[DFT-r2SCAN] Sc4SiSe3(100) surface in #139, 10.8 Å film: mean nearest-neighbour distance = 2.644 Å, slab thickness d between the centres of the outermost atoms = 8.492 Å, separation of the closest pair of atoms = 2.545 Å
[DFT-r2SCAN] Ba3Sb2P in #189, neutral native P interstitial, 36-atom cell: computed max. energy gap near EF = 0.313 eV, computed HOMO-LUMO energy gap ΔEHL = 0.000 eV
[DFT-HSE06] GaPtLa2(100) surface in #11, 5.7 Å film: WF = 2.59 eV
[DFT-r2SCAN] ZrHf2C2N in #156: volume = 12.4 Å3/atom
[SevenNet-l3i5 (machine-learned potential)] RhFe2Zr3(101) surface in #123, 12.0 Å film: specific surface energy = 1.80 J m-2
[DFT-r2SCAN] PdPtFeV in #119, neutral Fe-on-Pd antisite defect, 32-atom cell (remark: doubtful): average outward breathing displacement of the defect's nearest neighbours = -0.023 Å, maximum host-atom displacement Δr_max = 0.074 Å
[r2SCAN+D3(BJ)] SbS2 in #12: volume = 23.9 Å3/atom
[rVV10] Cu5NiPt2 in #55, neutral missing Cu atom (site 2 of 3), 32-atom cell: D(E) averaged from about 0.4 eV below to about 0.4 eV above EF = 0.832 states/eV per atom
[HSE12] ZrHf4C2N3 in #12: computed band-gap energy = 0.00 eV
[PET-MAD-S 1.6 (machine-learned potential)] AlBaLiF6(11-20) surface in #149, 7.7 Å film: specific surface energy = 0.66 J m-2
[DFT-r2SCAN] HfTe4 in #15: D(E) averaged from about 0.4 eV below to about 0.4 eV above EF = 0.196 states/eV per atom
[r2SCAN+rVV10+SOC] CaAuAs in P-6m2, (11-20) surface, 10.8 Å film: D(E) averaged from about 0.2 eV below to about 0.2 eV above EF = 0.248 states/eV per atom